LDA predicts that monoclinic TiRu₃O₈ in C2/m has a ΔHf of -1.9 eV/atom. PET-OMat-S (machine-learned potential) predicts that orthorhombic CoRh in Cmcm (remark: not the ground state) has a ΔHf of 0.0 eV/atom. PET-OMat-S (machine-learned potential) predicts that GaAl2N3 in P3m1 (P3m1 order with 17% unlike pairs) has a ΔHf of -1.1 eV/atom. PBEsol predicts that La2V2O9 in C2/m has a ΔHf of -2.5 eV/atom. vdW-DF-C09 predicts that Ge2Pb3C3Sn2 in P3m1 has a ΔHf of 1.0 eV/atom. PET-OMAD-S (machine-learned potential) gives cubic Au₃Li in Pm3̄m a ΔHf of -0.4 eV/atom. PBEsol predicts that monoclinic MgInTe₂I in P2/m has a ΔHf of -0.4 eV/atom. TPSS gives ScInN2 in C2/m (remark: doubtful: it includes the strain energy of another functional's geometry) a ΔHf of -0.9 eV/atom.